Simulation summary

| formula | space group | functional | colour parameter L* | CIE 1976 a* coordinate | b* coordinate in CIELAB colour space | C*$_{ab}$ |
|---|---|---|---|---|---|---|
| V5Ru2Ir | I4/mmm | DFT-r2SCAN | 83 | -1 | 0.00 | 1 |
| Hf$_{3}$ScN$_{4}$ | #221 | DFT-r2SCAN | 97 | -5 | 13 | 14 |